formula; symmetry; theory; alloy formation enthalpy from the F-43m parent compounds HgSe and CdSe [meV per atom]
CdHg3Se4; P-43m, #215; Stillinger-Weber (force field); 0.059